{"formula": "D023 Al3Zr(114) / 4 atomic planes of hcp Ru(0001) / D023 Al3Zr(114) junction", "case": "bottom to top, 2:18:2 surface-cell matching, strain up to 3%, close-packed rows parallel, leads aligned", "xc": "RPBE", "remark": "the same calculation in r2SCAN missed its lab check; an idealized interface; a lower structure may exist", "work of adhesion Wad between the Ru layer and the top Al3Zr layer [J m⁻²]": 3.64}
{"formula": "interface of fcc Rh(111) with overlying FeB-type TiSi(010)", "case": "stacking from bottom to top, 15:3 coincidence cell, strain ≤ 1.9%, close-packed rows rotated by 8° from one crystal to the next", "xc": "RPBE", "remark": "the same calculation in r2SCAN missed its lab check; an idealized interface; a lower structure may exist", "Rh/TiSi work of adhesion, Rh lower and TiSi upper [J m⁻²]": 3.79}
{"formula": "the fcc Rh(111) / one sheet of h-BN / fcc Rh(111) junction", "case": "listed from the bottom up, matched at 13:16:13 surface cells, strained by up to 1.8%, each crystal's close-packed rows turned from the last one's by 14° then 14°, the two leads aligned, taking the sheet's zigzag rows", "xc": "rev-vdW-DF2", "remark": "the same calculation in r2SCAN missed its lab check; an idealized interface; a layer is distorted or partly rebuilt", "work of adhesion (between the h-BN and the upper Rh) [J/m²]": 0.74}
{"formula": "fcc Ir(111)/TiC(001)/fcc Ir(111) junction with 4 atomic layers of rock-salt TiC", "case": "films in order from the bottom, supercell of 16/11/16 surface cells, strained ≤ 1.3% to match, close-packed rows of each film at 4° then 4° to those of the film below, lower and upper leads as twin variants", "xc": "RPBE", "remark": "the same calculation in r2SCAN missed its lab check; an idealized interface; a lower structure may exist", "Wad between the TiC and the upper Ir [J m⁻²]": 2.38}
{"formula": "coincidence interface of Al(111) with Al-terminated α-Al2O3(0001)", "case": "periodic interface cell with 3:1 surface cells, 30° between the lattices, Al2O3 strain 2.8% × 2.8%", "xc": "r²SCAN+rVV10", "remark": "the same calculation in r2SCAN missed its lab check; an idealized interface", "adhesion energy [J m⁻²]": 1.21, "work of separation for cleavage at the interface, each surface retaining its interfacial atoms [J m⁻²]": 1.84}
{"formula": "rock-salt TiN(001) / bcc W(110) junction", "case": "stacking from bottom to top, 12:15 coincidence cell, strain ≤ 1.7%, close-packed rows rotated by 8° from one crystal to the next", "xc": "DFT-PBEsol", "remark": "the same calculation in r2SCAN missed its lab check; an idealized interface", "adhesion work Wa of W on underlying TiN [J m⁻²]": 2.62}
{"formula": "the hcp Ru(0001) / Y-terminated CrB-type YSi(010) junction", "case": "listed from the bottom up, matched at 16:6 surface cells, strained by up to 1.4%, each crystal's close-packed rows turned from the last one's by 23°", "xc": "DFT (r2SCAN)", "remark": "this method missed its lab check; an idealized interface", "Ru/YSi work of adhesion, Ru lower and YSi upper [J m⁻²]": 2.52}
{"formula": "fcc copper(111) / fcc iridium(111)", "case": "stacking from bottom to top, 16:13 coincidence cell, strain ≤ 1.6%, close-packed rows rotated by 14° from one crystal to the next", "xc": "DFT (r2SCAN)", "remark": "this method missed its lab check; an idealized interface", "Cu/Ir work of adhesion, Cu lower and Ir upper [J m⁻²]": 3.55}